ωB97X-D3(BJ) gives the insertion TiI4(g) + SiHCl(g) → Ti(SiHClI)I3(g) an internuclear separation of the reacting Ti–I bond in the first reactant of 2.49 angstrom, a MBO(Ti–I) for the reacting bond in the first reactant of 1.33 and a Hirshfeld charge of Ti in the first reactant of 0.17 e.

ωB97X-D3(BJ) predicts that the saddle point for the gas-phase Ti(OH)3I + H2O → Ti(OH)4 + HI protonolysis reaction (singlet pathway) has a distance between the Ti and I atoms of the bond being broken of 3.68 angstrom, a Ti–I Mayer BO (bond being broken) of 0.12, a distance between the H and O atoms of the bond being broken of 1.38 angstrom, a H–O Mayer BO (bond being broken) of 0.25, a length of the forming Ti–O bond of 1.91 angstrom and a MBO(Ti···O) for the bond being formed of 0.73.

ωB97X-D3(BJ) gives an intermediate of the gas-phase ligand exchange CuI + TiCl4 → CuCl + TiCl3I (singlet, with both the old and the new bonds) a r_Ti–I (bond formed during the reaction) of 2.73 angstrom and a Mayer bond order of the Ti–I bond formed in the reaction of 0.78.